dissociation of adsorbed H2 into 2 adsorbed H atoms on Ir(211) at a F precoverage of 14.6 nm⁻² (A = 1.09 nm²) was studied in rev-vdW-DF2 (remark: this method missed its lab check on clean surfaces' barriers; the layer has a lower arrangement that the search missed; the layer rearranges into a higher form than its reference, and a lower one may exist; getting through the layer probably has a higher barrier), where its reaction barrier measured from the adsorbed reactant equals 0.17 eV and its saddle-point energy with respect to the gaseous reactant equals 0.11 eV.